Computed values

When ThTaN3 in Pm-3m, no. 221 is calculated with r2SCAN+rVV10, the calculated density is 11.49 g/cm^3, the decomposition energy (negative if stable) is 227 meV per atom and the cohesive energy is 7.37 eV atom⁻¹.
Experimentally, YF3 (Pnma) has a density of 5.069 g/cm³ and a cohesive energy of 6.14 eV per atom (heats of formation). When YF3 in Immm is calculated with DFT (r2SCAN), the calculated density is 4.06 g/cm^3 and the cohesive energy is 6.05 eV atom⁻¹.